First-principles data

CaMgGe (space group P4/nmm), As substituting for Ge, 1 in 8 / DFT-PBEsol (remark: doubtful: the moment doesn't fit the electron count, so bands are partly filled on this k-mesh) / computed highest occupied to lowest unoccupied eigenvalue gap: 0.000 eV
monoclinic ordered Cd0.8Zn0.2Se0.4S0.4Te0.2 (space group C2) / DFT-r2SCAN / atomic volume: 27 A^3/atom
Y3AlC3 (space group Pmma), B substituting for C (next to 1 Al), 1 in 12 / r2SCAN+rVV10 / electronic density of states near the Fermi level (within about 0.4 eV): 0.303 states/eV per atom
monoclinic TiAu9 (space group C2/m), (0 1 0)-oriented surface, 4.0 Å thick film / DFT-r2SCAN / nearest-neighbor distance averaged over all atoms: 2.678 angstrom / film thickness (nucleus to nucleus): 3.176 angstrom / shortest nearest-neighbor distance: 2.646 angstrom